Calculated properties

Crystal  Symmetry  Functional  V/N [Å^3/atom]
tetragonal RuFe<sub>2</sub>H<sub>6</sub>  I4/mmm  r2SCAN  7.1